Simulation summary

compound  symmetry  case  method  lattice constant a [Å]  lattice constant c [Å]  density [g/cm³]  mean distance to the nearest neighbour [Å]  mean distance from the I site to its first shell of neighbours [Å]
CHI3  P63  at 3 GPa  HSE06+D3  6.470  6.913  5.218  1.704  2.116